Simulation summary

| Formula | Space group | System | Theory | Remark | Surface energy [J/m²] | observed |
|---|---|---|---|---|---|---|
| MgHgSeS | P3m1 | (01-13) surface | DFT (r2SCAN) | may be polar | 0.44 | - |
| Mg₃Zn₂Ga₃(114) surface | Cmcm, no. 63 | - | DFT (r2SCAN) | - | 0.79 | - |
| YCuSb2 | P4/nmm | (101) surface | DFT (r2SCAN) | - | 0.77 | - |
| Ba₂Al₃Si(012) surface | Pmm2, no. 25 | - | DFT (r2SCAN) | - | 0.75 | - |
| Heusler Co₂TiSn(111) surface | - | - | DFT (r2SCAN) | - | 2.56 | - |
| YCuAs2 | P4/nmm | (102) surface | DFT (r2SCAN) | - | 0.90 | - |
| DyAuIn(202̄1) surface | P6̄2m, no. 189 | - | DFT (r2SCAN) | - | 1.20 | - |
| Li₂LaAu(001) surface | Pmmn, no. 59 | - | DFT (r2SCAN) | - | 0.66 | - |
| Co₈Ge(301) surface | I4/mmm, no. 139 | - | DFT (r2SCAN) | - | 1.97 | - |
| MgCu₄In(210) surface | F4̄3m, no. 216 | - | DFT (r2SCAN) | - | 1.43 | - |
| V₃Cr₂B₆(151) surface | Cmmm, no. 65 | NM calculation | DFT (r2SCAN) | - | 3.20 | - |
| TmTaB4 | Pbam | (041) surface | DFT (r2SCAN) | - | 2.35 | - |
| AlTi₂O₅(110) surface | C2/m, no. 12 | - | DFT (r2SCAN) | - | 1.03 | - |
| C5A3 (Ca₅Al₆O₁₄) | - | (021) surface | DFT (r2SCAN) | perhaps lowered by a distortion | 1.36 | - |
| AgMg₂AlS₄(101) surface | I4̄2m, no. 121 | - | r2SCAN+rVV10 | - | 0.78 | - |
| Mg₄Te₃Se(331) surface | P4̄3m, no. 215 | - | r2SCAN+rVV10 | - | 0.61 | - |
| MgHfN₂(001) surface | I4₁/amd, no. 141 | - | DFT (r2SCAN) | - | 1.40 | - |
| LuCu₂O₄(100) surface | I4₁/a, no. 88 | - | DFT (r2SCAN) | - | 1.76 | - |
| Ga₂S₃(011̄8) surface | R3̄m, no. 166 | - | r2SCAN+rVV10 | perhaps lowered by a distortion | 0.32 | - |
| ScNi₄P₃(102) surface | Pnma, no. 62 | - | DFT (r2SCAN) | - | 1.50 | - |
| Co₃Ni₁₃(001) surface | Amm2, no. 38 | - | r2SCAN+rVV10 | - | 2.57 | - |
| La₅AgSe₈(112) surface | I4̄, no. 82 | - | r2SCAN+rVV10 | - | 0.76 | - |
| hexagonal diamond Si(213̄0) surface | - | - | DFT (r2SCAN) | - | 1.40 | Si (Fd-3m): surface energy 1.23 J/m² ({111} implied) |
| BaCdGa₄O₈(310) surface | Imm2, no. 44 | - | DFT (r2SCAN) | - | 1.17 | - |